{"compound": "cubic Ta3Fe", "space_group": "Fm-3m", "method": "PET-OMat-S (machine-learned potential)", "mixing energy relative to Ta and Fe in the Im-3m structure [meV per atom]": 21.86}